optB88-vdW//rev-vdW-DF2 gives Ru(EtCp)(dmpd) adsorbed on Ru(0001) precovered with 7.5 NH per nm² (1.59 nm² cell, dmpd: 2,4-dimethylpentadienyl) (remark: the same calculation in rev-vdW-DF2 missed its lab check on clean surfaces; it binds differently on the clean surface) a ΔΔE_ads vs. clean surface (positive = weaker binding) of 0.42 eV.

optB88-vdW//rev-vdW-DF2 predicts that COOH adsorbed on the Mo(110) surface at an ethylbenzene precoverage of 1.7 nm⁻² (1.75 nm² cell, PhEt: ethylbenzene) (remark: the same calculation in rev-vdW-DF2 missed its lab check on clean surfaces; the search may have missed a lower arrangement of the layer; the clean surface's cell may differ in width) has a ΔΔE_ads vs. clean surface (positive = weaker binding) of -0.19 eV.